Simulation summary

learned potential, on a structure that it relaxed and DFT didn't gives the (001) surface plane of Au2Ir3B2 (P-4m2) a carbon adsorption energy predicted by a machine-learning interatomic potential on a structure optimised by the potential rather than by DFT of 3.81 eV, an adsorption energy of CH3 predicted by a machine-learned interatomic potential on its own optimized structure, with no DFT optimization of 1.06 eV and a C adsorption energy minus CH3 adsorption energy from a machine-learned potential (geometry optimised with that potential, not DFT) of 2.75 eV.

learned potential, on a structure that it relaxed and DFT didn't predicts that the (111) surface plane of AlIr2Si3 (Pn-3m) has a carbon adsorption energy predicted by a machine-learning interatomic potential on a structure optimised by the potential rather than by DFT of 3.56 eV, an adsorption energy of CH3 predicted by a machine-learned interatomic potential on its own optimized structure, with no DFT optimization of -0.25 eV and a C adsorption energy minus CH3 adsorption energy from a machine-learned potential (geometry optimised with that potential, not DFT) of 3.81 eV.